Simulation summary

InB3O6 (R3) by DFT (r2SCAN) → bulk modulus 134 GPa
Zn3V2TeO10 (P21/c) by DFT (r2SCAN) → bulk modulus 70 GPa
LiGe2N3 (Cmc21) by r²SCAN+rVV10 → bulk modulus 138 GPa
CuAu-ordered InGaSb2 (P-4m2) by DFT (r2SCAN) → bulk modulus 48 GPa
K2MnS2 (Ibam) by r²SCAN+rVV10 → bulk modulus 30 GPa
Ti4ON3 (Pm-3m) by DFT (r2SCAN) → bulk modulus 284 GPa
KPt4Si4 (I422) by DFT (r2SCAN) → bulk modulus 136 GPa
NaInGeSe4 (P21/c) by r²SCAN+rVV10 → bulk modulus 14 GPa
Pd8TcSe15 (P1) by r²SCAN+rVV10 → bulk modulus 47 GPa
Nb2Pt3 (Immm) by r²SCAN+rVV10 → bulk modulus 261 GPa
Ti3Ga4 (P2/m) by DFT (r2SCAN) → bulk modulus 117 GPa
TbCu3Te3 (R-3) by DFT (r2SCAN) → bulk modulus 53 GPa
CsGd2Ag3Te5 (Cmcm) by DFT (r2SCAN) → bulk modulus 35 GPa
CaCuAs2O7 (P21/c) by DFT (r2SCAN) → bulk modulus 82 GPa
Zr5N2 (C2/c) by r²SCAN+rVV10 → bulk modulus 156 GPa
Ti4Rh4InSb3 (P-43m) by DFT (r2SCAN) → bulk modulus 147 GPa
Y6GaS4 (Cmcm) by DFT (PBEsol) → bulk modulus 87 GPa
PrIrCl (R-3m) by r²SCAN+D4 → bulk modulus 44 GPa
RbSc3Te4 (P63/mmc) by DFT (r2SCAN) → bulk modulus 44 GPa
Ba2Ir3O8 (C2/m) by DFT (r2SCAN) → bulk modulus 121 GPa
WC-type CrC (P-6m2) by DFT (r2SCAN) → bulk modulus 362 GPa
Ba2PtCu (R3m) by r²SCAN+rVV10 → bulk modulus 21 GPa
Sc5As4S (Immm) by DFT (r2SCAN) → bulk modulus 94 GPa
Li2ZnSiS4 (Pna21) by DFT (r2SCAN) → bulk modulus 48 GPa